First-principles data

crystal, functional, remark, log10 k_fwd (s⁻¹) at 200 °C, log10 k_fwd (s⁻¹) at 300 °C, log10 k_fwd (s⁻¹) at 400 °C, "300 °C reverse rate constant per site at unit coverages, log10(k/s⁻¹)"
reaction Mo(CH2CHCH)Cp(CO)2* → MoCp(CO)2* + CH2CHCH* on Mo(110), harmonic transition-state theory on r²SCAN+rVV10//rev-vdW-DF2, the same calculation in rev-vdW-DF2 missed its lab check on barriers, 9.2, 10.0, 10.5, 3.2